Computed values

| formula | space group | experiment | functional | remark | enthalpy of formation [eV atom⁻¹] |
|---|---|---|---|---|---|
| Hg₃TeS₂ | C2 | - | PET-OMat-S (machine-learned potential) | - | -0.11 |
| ZrTiCo₆Al₄ | I4/mmm | - | PET-OMat-S (machine-learned potential) | - | -0.49 |
| BiOF | P63mc | - | HSE06 hybrid DFT | doubtful: it includes the strain energy of another functional's geometry | -1.62 |
| BaNa2La | P4/mmm | - | PET-OMAD-S (machine-learned potential) | - | 0.16 |
| In₂Ga₂AlP₅ | R3m | - | AM05 | doubtful: it includes the strain energy of another functional's geometry | -0.32 |
| RhAlI₆ | C2 | - | rVV10 | - | -0.83 |
| BaSrCuZn | R3m | - | SevenNet-l3i5 (machine-learned potential) | - | -0.22 |
| Li5Ga4 | P-3m1 | - | SCAN+rVV10 | doubtful: it includes the strain energy of another functional's geometry | -0.41 |
| NiPtBr₆ | R3̄ | - | HSE06 hybrid DFT | not the ground state | -0.51 |
| Pb₂Si₃Ge₅ | R3m | - | SCAN+rVV10 | doubtful: it includes the strain energy of another functional's geometry | 0.19 |
| CuAl₄Si | I4₁/amd | - | DFT-LDA | doubtful: it includes the strain energy of another functional's geometry | -0.06 |
| NaO₂Cl | C2/c | formation enthalpy -73.85 kcal/mol, or -0.8006 eV/atom (298 K) | PBEsol+D3(BJ) | - | -0.78 |
| ScIrCoIn | F4̄3m | - | SevenNet-l3i5 (machine-learned potential) | - | -0.45 |
| Zr₄AgGa | I422 | - | DFT (PBEsol) | - | -0.25 |
| calcium disulphide (CaS₂) | Cmcm | - | RPA@r²SCAN | - | -1.54 |
| ScNi₆P₄ | P6̄m2 | - | SevenNet-l3i5 (machine-learned potential) | - | -0.74 |
| Mg₃NbSbO₈ | R3m | - | HSE06 hybrid DFT | - | -2.40 |
| In₄NPSbAs | I4̄ | - | PBEsol+D3(BJ) | - | -0.02 |
| YZrP₂ | R3̄m | - | PET-MAD-S 1.6 (machine-learned potential) | - | -1.70 |
| NbRu₃Co₂ | P6̄m2 | - | DFT (PBEsol) | - | 0.17 |
| KSeS₇ | Cm | - | r²SCAN+D3(BJ) | - | -0.24 |
| AuPdSn | Imm2 | - | DFT (PBEsol) | - | -0.22 |
| RuCuAl4 | R-3m | - | MS0 | - | -0.29 |
| CaTiSnO₅ | C2/c | - | DFT (PBEsol) | - | -2.51 |
| GaAl₆As₅Bi₂ | R3m | - | DFT-LDA | doubtful: it includes the strain energy of another functional's geometry | -0.26 |
| Ga₂AlB₂N₅ | R3m | - | PET-OMAD-S (machine-learned potential) | - | -0.74 |
| MgCu₂SnTe₄ | P4̄2m | - | r2SCAN meta-GGA | - | -0.38 |
| TaNbCrRu | P4mm | - | BEEF-vdW | - | -0.25 |
| Hf₃ZrSe₈ | P3̄m1 | - | SevenNet-l3i5 (machine-learned potential) | doubtful: it includes the strain energy of another functional's geometry | -1.33 |
| Ni₂CuSi | I4/mmm | - | DFT (PBEsol) | - | -0.41 |
| NaLuRuH₆ | F4̄3m | - | AM05 | - | -0.53 |
| CrPt4 | I4/m | - | r2SCAN meta-GGA | not the ground state | -0.20 |